DFT results

At the DD-RSH-CAM level, interstitial Ta in zinc-blende GaP [F-43m] shows a r$_{min}$(Ta–Ga), charge state q = +2 of 2.61 Å, a r$_{min}$(Ta–Ga), charge state q = +1 of 2.51 Å, a r$_{min}$(Ta–Ga), charge state q = 0 of 2.51 Å and a r$_{min}$(Ta–Ga), charge state q = -1 of 2.51 Å.